Computed values

According to r2SCAN+rVV10, a film of hexagonal BN(0001) on 1L GaSe (remark: an idealized interface; this method failed its lab check) has a static (relaxed-ion) inverse interfacial capacitance of 8.4 m²/F and an interface contribution to EOT (relaxed ions) of 2.9 Å. At the r2SCAN+rVV10 level, Fm-3m SrF2(111) on P-6m2 WC(10-10) (remark: an idealized interface; this method failed its lab check) shows a static (relaxed-ion) inverse interfacial capacitance of -0.3 m²/F and an interface contribution to EOT (relaxed ions) of -0.1 Å. At the r2SCAN+rVV10 level, Pca21 ZrO2(100) on Fm-3m ZrN(100) (remark: carriers leaked into the film; an idealized interface; this method failed its lab check) shows a static (relaxed-ion) inverse interfacial capacitance of -0.3 m²/F and an interface contribution to EOT (relaxed ions) of -0.1 Å. According to r2SCAN+rVV10, a film of cubic HfO2(111) on 1L MoS2 (remark: it rests on a soft mode; an idealized interface; this method failed its lab check) has a static (relaxed-ion) inverse interfacial capacitance of 10.8 m²/F and an interface contribution to EOT (relaxed ions) of 3.7 Å. At the r2SCAN+rVV10 level, a film of trigonal Ca(OH)2(0001) on cubic Pd(111) (remark: an idealized interface; this method failed its lab check) shows a static (relaxed-ion) inverse interfacial capacitance of -8.8 m²/F and an interface contribution to EOT (relaxed ions) of -3.0 Å. At the r2SCAN+rVV10 level, a film of monoclinic Al2O3(100) on cubic Pt(100) (remark: an idealized interface; this method failed its lab check) shows a static (relaxed-ion) inverse interfacial capacitance of -2.2 m²/F and an interface contribution to EOT (relaxed ions) of -0.8 Å. At the r2SCAN+rVV10 level, a film of monoclinic Nb2O5(100) on cubic Ir(111) (remark: it rests on a soft mode; an idealized interface; this method failed its lab check) shows a static (relaxed-ion) inverse interfacial capacitance of 0.4 m²/F and an interface contribution to EOT (relaxed ions) of 0.1 Å. At the r2SCAN+rVV10 level, a film of cubic BaF2(110) on cubic TiN(100) (remark: an idealized interface; this method failed its lab check) shows a static (relaxed-ion) inverse interfacial capacitance of -1.2 m²/F and an interface contribution to EOT (relaxed ions) of -0.4 Å.